| crystal | space group | case | method | volume per atom [Å³/atom] |
|---|---|---|---|---|
| trigonal InGa2Sb3As6 | P3m1 | - | DFT-r2SCAN | 29.7 |
| Cd5Zn2Se2Te5 | R3m | +0.8% uniaxial strain along [0001] | DFT-r2SCAN | 31.6 |
| CsAcS2 | P63/mmc | - | SCAN+rVV10 | 34.3 |
| orthorhombic SnSiO3 | Cmcm | - | DFT-r2SCAN | 11.7 |
| rhombohedral Sc2CO | R-3m | - | DFT-PBEsol | 13.3 |
| rhombohedral TiPt2Al4 | R-3m | (11-20)-plane biaxial strain: -1.5% | DFT-r2SCAN | 15.5 |
| cubic Ni7Si | Fm-3m | ε_[111] = -2.4%, uniaxial | DFT-PBEsol | 10.3 |
| trigonal Co3Pt2 | P-3m1 | - | PET-OMat-S (machine-learned potential) | 13.1 |
| monoclinic Rb6GaBAs4 | C2 | - | DFT-HSE06 | 38.7 |
| Cu2HgSnS4 | I-42m | at 6 GPa | DFT-PBEsol | 19.5 |
| orthorhombic AuCuS | Cmcm | - | DFT-r2SCAN | 18.5 |
| orthorhombic RuIr3O8 | Immm | (100)-plane biaxial strain: -2% | DFT-r2SCAN | 10.4 |
| K2AuCuSe2 | C2/m | +0.75% biaxial strain in the (010) plane | DFT-PBEsol | 31.0 |
| tetragonal Hf2ZrTiO8 | P-42m | - | MACE-MPA-0 (machine-learned potential) | 11.0 |
| monoclinic Pt3Al5 | C2/m | - | DFT-r2SCAN | 15.0 |
| orthorhombic K4Au2PBi | Amm2 | ε_[100] = -1%, uniaxial | DFT-r2SCAN | 32.0 |